Task: estimate the PBEsol result for a pseudomorphic Au overlayer on Pd(100) (remark: the same calculation in r2SCAN+rVV10 missed its lab check on wetting).
Answer: per-atom energy of added monolayer 3 with the unstrained bulk metal as zero 0.03 eV

Q: What does DD-PBE0 on HSE06 geometries give for a vacancy of In in InGaZnO4 (P2/m) (Ga and Zn ordered in rows, charge 0, spin 1/2, on the In site with 6 O at a mean 2.19 Å, about C1 symmetry, nucleus: O with 1 O at 1.31 Å and 1 In at 2.41 Å, part of the defect and with the most spin) (remark: the state is in doubt; the sign means little, as η is near 1)?
A: The e²qQ/h for ¹⁷O is -14.0 MHz.

Task: estimate the LAK on r2SCAN geometries result for an O atom (bonded to 2 In and 2 Zn; 3.97 Å from the defect) at an O vacancy holding one H (charge -1; as H on metal; the missing O was bonded to 3 In and 1 Zn; nearest metals Zn at 1.8 Å, In at 1.8 Å, In at 2.2 Å, Zn at 2.9 Å and In at 3.2 Å) in amorphous In-Zn oxide (In:Zn = 2:1) (remark: such values missed their lab check; a learned potential made the glass; it may ionize in a larger cell; metals trap two of the electrons, and in HSE06 such forms are almost never as stable as charge +1; the sign means little, as η is near 1).
Answer: nuclear quadrupole coupling constant C_Q of ¹⁷O 3.09 MHz

Q: What does HSE06 (partly with r2SCAN force constants) + T-matrix give for the Sb_Al defect in zinc-blende aluminum phosphide (F-43m) (net charge +2 e) (remark: not checked against measurements; the defect's scattering is probably a little low; a weak resonance can come from the cell's size)?
A: The ν_res for phonon scattering is 2.7 THz.

Task: estimate the r2SCAN on r2SCAN+rVV10 geometries result for a Ti atom (bonded to 4 Cl, and to O of the surface) of intact adsorbed TiCl4 on TiN(111), with a full layer of O in the places of the next N, and H on one O in three (coverage 1.08 per nm²) (remark: an idealized termination).
Answer: atoms-in-molecules (AIM) charge on Ti in the ground state 2.07 e, final-state Bader charge of Ti, including the core-hole charge 1.72 e and increase in the adsorbate's Bader electron population with the core hole (an overestimate of the charge transfer) 1.17

Q: What does optB88-vdW//r2SCAN+rVV10 give for the reaction O-H* + HfI4 → O-HfI3* + HI at a full inhibitor layer of bis(dimethylamino)dimethylsilane (bound by SiMe2(NMe2)2 + H* → SiC4H12N* + C2H7N; 2.1 per nm²), less one molecule per cell, on amorphous SiO2 with 4.1 OH per nm² (1.45 nm² cell) (remark: not checked against measurements; one patch of a glass that a learned potential made; the reference layer relaxed to a lower form; the slab has a lower form)?
A: The energy change of reaction from isolated reactants to adsorbed products is -0.57 eV.

Q: What does ωB97M-V//PBE0-D3(BJ) give for the gas-phase reaction MoO2F2 → MoOF2 + O (remark: not checked against measurements)?
A: The bond dissociation enthalpy, ΔH_298 is 593.0 kJ/mol, the reaction Gibbs free energy at 298 K and 1 bar is 545 kJ/mol, the reaction Gibbs free energy at 500 K and 1 bar is 512 kJ/mol and the reaction Gibbs free energy at 700 K and 1 bar is 480 kJ/mol.

Q: What does r2SCAN+rVV10 give for P42/nmc tetragonal HfO2, Sb on 18.8% of cation sites, compensating O vacancies on 4.69% of O sites (zero stress, one Hf26Sb6O61 special quasirandom structure (SQS)) (remark: not checked against measurements; the tetragonal cell is distorted, and is tetragonal only on average)?
A: The ε∞ (mean) is 4.99.

Q: What does PBEsol give for the band of the antisymmetric Mo-F stretch of F bonded to Mo (mixed with the bend of OH bonded to two Al; the higher in wavenumber of 2 such; one mode per cell) at the reacting site after the step O-H* + MoF6 → O-MoF5* + HF on hydroxylated α-Al2O3(0001), with 15.3 bridging OH per nm² (1.4 nm² cell) (remark: the product may have lower forms)?
A: The average bond length for the stretching mode is 1.880 angstrom.

Task: estimate the ωB97X-D3(BJ) result for the reactant complex of the gas-phase reaction Al(CH3CH(CH3)O)(CH3)2 + Si(OH)2(OSiH3)2 → Al(OSi(OH)(OSiH3)2)(CH3CH(CH3)O)(CH3) + CH4 (singlet; second reactant: a molecular model of a geminal silanol; surface modeled: silica).
Answer: d(H–C) for the bond formed by the reaction 2.87 angstrom and Mayer bond order (MBO) of the H–C bond created during the reaction 0.00

Task: estimate the HSE06 on r2SCAN+rVV10 geometries result for HfO2 (polar orthorhombic, Pca2_1) co-doped with Gd on 12.5% and Ti on 6.25% of cation sites, with charge-compensating vacancies on 3.12% of the O sublattice (stress-free, one Hf26Gd4Ti2O62 SQS, homogeneous ferroelectric reversal, oxygen shifting across the cation planes via the Pbcm phase) (remark: the polar phase is strongly distorted; 4f levels left out).
Answer: theoretical energy gap (at the transition state) 4.69 eV

Task: estimate the ωB97M-V//ωB97X-D3(BJ) result for the reaction PtOBr(g) + e⁻ → PtO⁺(g) + Br(g) + 2e⁻ (remark: not checked against measurements; a ground state's spin is unsure; spin-contaminated).
Answer: thermodynamic threshold energy at 0 K 12.38 eV

Task: estimate the r2SCAN result for wurtzite GaN with B on 16.7% of the cation sites ((0001) film at -2% biaxial strain, one quasi-random Ga40B8N48 cell, uniform polarization reversal through the layered hexagonal structure) (remark: not checked against measurements).
Answer: polarisation switching barrier 426.4 meV per formula unit and energy difference between the reversed and initial states at fixed dopant positions 5.3 meV per formula unit

Task: estimate the harmonic transition-state theory on rev-vdW-DF2 result for the reaction MoOCl4* → MoOCl3* + Cl* on Mo(110) precovered with 8.0 Cl per nm² (1.12 nm² cell) (remark: this method missed its lab check on clean surfaces' barriers; the layer rearranges into a higher form than its reference, and a lower one may exist; an adsorbed state may be short-lived; only an estimate, as no saddle converged; may be too fast, as any rise to the separated fragments isn't counted).
Answer: log10 of the forward rate constant in s⁻¹ at 200 °C 11.7, log10 of the forward rate constant in s⁻¹ at 300 °C 12.2 and log10 of the forward rate constant in s⁻¹ at 400 °C 12.5

Task: estimate the r2SCAN result for Sn migration by the interstitial mechanism in wurtzite ZnO (P63mc) (path: the lowest for long-range travel within one plane, charge +2) (remark: a rival form or path lies close; not checked against measurements).
Answer: diffusion barrier at -1.5% volume change under isotropic (hydrostatic) strain 0.900 eV, diffusion barrier at +1.5% volume change under isotropic (hydrostatic) strain 0.985 eV, hopping barrier for (001) biaxial strain of -2% 0.832 eV, hopping barrier for (001) biaxial strain of +2% 1.048 eV, Em under [100] uniaxial stress at -1% strain (most favourable orientation) 0.926 eV and Em under [100] uniaxial stress at +1% strain (most favourable orientation) 0.968 eV

Q: What does HSE06 on r2SCAN geometries give for an O atom (neighbours Ga at 1.81 Å (which has 4 O), Ga at 1.89 Å (5 O), Zn at 2.07 Å (5 O), Zn at 2.43 Å (5 O); 2.55 Å from the defect) at an O vacancy holding one H (charge -1; as H on metal; the missing O was bonded to 1 In, 2 Ga and 1 Zn; nearest metals Ga at 1.6 Å, In at 1.8 Å, Ga at 2.1 Å, Zn at 2.6 Å and Zn at 3.6 Å) in amorphous indium gallium zinc oxide with an atomic ratio of In:Ga:Zn = 1:2:1 (remark: such values missed their lab check; a learned potential made the glass; metals trap two of the electrons, and in HSE06 such forms are almost never as stable as charge +1)?
A: The nuclear quadrupole coupling constant C_Q of ¹⁷O is -4.83 MHz and the EFG asymmetry parameter η is 0.82.

Q: What does r2SCAN+rVV10 give for an IrAl/Hf0.5Zr0.5O2/IrAl capacitor (polar Pca2_1 (001) film, (110) electrodes, short-circuited) (8 cation planes thick, ordered alloy, CsCl-type IrAl strained to fit the film, abrupt single-domain model, polarization counted from cubic fluorite, polarized from bottom to top, with one O moved from the film's outermost layer into the electrode at the bottom interface, one per 79 Å², neutral cell, planes counted from the interface that the polarization points away from) (remark: not checked against measurements)?
A: The layer-resolved out-of-plane cation–anion polar shift (cation layer 2) is 0.30 angstrom, the layer-resolved out-of-plane cation–anion polar shift (cation layer 3) is 0.31 angstrom, the layer-resolved out-of-plane cation–anion polar shift (cation layer 4) is 0.31 angstrom, the layer-resolved out-of-plane cation–anion polar shift (cation layer 5) is 0.32 angstrom, the layer-resolved out-of-plane cation–anion polar shift (cation layer 6) is 0.32 angstrom and the layer-resolved out-of-plane cation–anion polar shift (cation layer 7) is 0.33 angstrom.

Task: estimate the harmonic transition-state theory on rev-vdW-DF2 result for the reaction Cu(iPr-amd)* → Cu* + iPr-amd* on Cu(111) (iPr-amd: N,N'-diisopropylacetamidinate) (remark: this method missed its lab check on barriers).
Answer: log10 of the forward rate constant in s⁻¹ at 200 °C 8.2, log10 of the forward rate constant in s⁻¹ at 300 °C 8.9, log10 of the forward rate constant in s⁻¹ at 400 °C 9.4, log10 of the site-normalized backward rate constant in s⁻¹ at unit coverages, 300 °C 10.3 and base-10 logarithm of the reactive sticking coefficient at 300 °C 0.0

Q: What does HSE06 (partly with r2SCAN force constants) + T-matrix and Boltzmann transport give for Sb on Ga's site in zinc-blende GaAs (F-43m) (charge +2, no free-carrier scattering) (remark: the same calculation in r2SCAN missed its lab check on dopants that give free carriers; the defect's scattering is probably a little low; the change in the bonds probably reaches beyond the atoms calculated; from a small supercell, whose images affect the defect strongly)?
A: The n_defect for a 10% reduction in κL at room temperature is 3.3e+19 cm⁻³ and the n_defect for a 50% reduction in κL at room temperature is 4.8e+20 cm⁻³.

Q: What does r2SCAN-D4//ωB97X-D3(BJ) give for the gas-phase dissociative electron attachment e⁻ + MeOCH2CH2OMe → CH3OCH2CH2O + CH3⁻ (parent molecule: 1,2-dimethoxyethane) (remark: not checked against measurements)?
A: The thermodynamic threshold energy at 0 K is 3.24 eV.

Task: estimate the DD-PBE0 on HSE06 geometries result for the As_Al defect in wurtzite aluminum nitride (charge -3, spin 1/2, about C1 symmetry, nucleus: Al with 4 N at 1.81 to 1.90 Å, 3.22 Å from the atom with the most spin) (remark: this charge is never the stable one).
Answer: ²⁷Al CQ -4.97 MHz and N↑ − N↓ in the atom's Voronoi cell 0.007 electrons

Q: What does r2SCAN+rVV10//rev-vdW-DF2 give for Al(CH3)3 on the Al/Ni-terminated (110) surface of NiAl at an initial CH3 coverage of 5.3 nm⁻² (lateral cell area: 0.94 nm²) (remark: the same calculation in rev-vdW-DF2 missed its lab check on clean surfaces)?
A: The adsorbate binding energy (negative = attractive) is -1.13 eV and the shift in adsorption energy vs. the clean surface (positive if weaker) is -0.05 eV.

Q: What does r2SCAN give for P substituting for Ni at the (110) twin boundary in MnP-type NiSi (substituting on the most open Ni site, one solute atom per 0.68 nm²) (remark: not checked against measurements)?
A: The solute binding energy relative to a substitutional site in bulk NiSi, negative if bound is -0.10 eV.

Task: estimate the HISS result for the B_i defect in baddeleyite-type hafnium oxide (total magnetic moment 0 μB for q = +3 and 1 μB for q = +2, metastable configuration at q = +3) (remark: one charge is never the lowest (negative U)).
Answer: generalised configuration coordinate offset ΔQ between the +3 and +2 charge states 3.21 amu^½ Å and maximum ionic displacement between the +3 and +2 charge states 0.45 angstrom